Simulation summary

S4 Sb1 Sc5 (Immm) | r2SCAN, from the elastic constants | polycrystalline longitudinal sound velocity: 6.37 km/s | polycrystalline shear wave velocity vs: 3.62 km/s | ΘD (elastic): 437 K
Ba2 O5 Sc2 (Pbam) | r2SCAN+rVV10, from the elastic constants | polycrystalline longitudinal sound velocity: 5.90 km/s | polycrystalline shear wave velocity vs: 3.22 km/s | ΘD (elastic): 428 K